First-principles data

Calculations on Hf3NbCN2(1 0 0) surface in I4mm, tetragonal (film thickness 11.2 Å) with r²SCAN+SOC yield a work function of 3.05 eV.
Calculations on an isolated sheet of NbMoS4 in Pmmn, orthorhombic (2-layer) with r²SCAN+D3(BJ) yield a work function of 6.21 eV.
With MS0, we obtain for the (11-20) surface of GaAl5 in P-6m2 (5.7 Å film) (remark: doubtful) a work function of 3.94 eV.
With hybrid DFT (HSE06), we obtain for Sc3Ru2Al(1 1 0) surface in P4/mmm, tetragonal (film thickness 9.1 Å) a work function of 3.95 eV.